First-principles data

GGA-PBE gives Sc3TlN (Pm-3m) a volume per atom of 17.9 A^3/atom.